Computed values

InCrFCl2 (P4/mmm)
functional: HSE06 hybrid DFT
largest local spin magnetic moment μ_spin: 3.694 μ_B

Ta₂Ti₂WRu₃ (P4/mmm), (4,4) superlattice
functional: DFT (PBEsol)
density of electronic states g(E) within roughly 0.4 eV on either side of the Fermi level: 0.660 states/eV per atom
G_VRH: 80.56 GPa
Hill-averaged Young's modulus: 217.6 GPa
stiffness matrix element C11: 337.1 GPa
stiffness matrix element C12: 207.0 GPa
stiffness matrix element C13: 173.6 GPa

ZnCoPd6 (P-3m1), 2 + 2 superlattice
functional: HSE06 hybrid DFT
remark: doubtful: it includes the strain energy of another functional's geometry
formation energy from the elements: -0.29 eV atom⁻¹

SrAuAs (P63/mmc)
functional: optPBE-vdW
average volume per atom: 25.6 A^3/atom

LaCuZn₂Ge (Imm2)
functional: AM05
calculated VBM–CBM gap: 0.00 eV

SrRhNiBi₂ (P4/nmm)
functional: DFT (PBEsol)
average volume per atom: 22.7 A^3/atom

FePt₄Pd₃ (I4/mmm)
functional: DFT (PBEsol)
remark: doubtful
density of electronic states g(E) within roughly 0.4 eV on either side of the Fermi level: 1.129 states/eV per atom

Ge₂SeTe (Pm)
functional: r2SCAN+rVV10
average volume per atom: 26.9 A^3/atom

WCr5 (Cmmm)
functional: r2SCAN meta-GGA
density of electronic states g(E) within roughly 0.4 eV on either side of the Fermi level: 0.653 states/eV per atom

Y4Zn2MgAl (P4/mmm), 1 + 1 superlattice
functional: PET-OMAD-S (machine-learned potential)
formation energy from the elements: -0.32 eV atom⁻¹

VAgAu (C2/m), 2 + 2 superlattice
functional: DFT (PBEsol)
density of electronic states g(E) within roughly 0.4 eV on either side of the Fermi level: 0.692 states/eV per atom

Ag₂BrI, atomically thin sheet, bilayer, parallel stacking, I above a hollow site
functional: r2SCAN+D3(BJ)
interlayer binding energy of the bilayer: 0.236 J/m²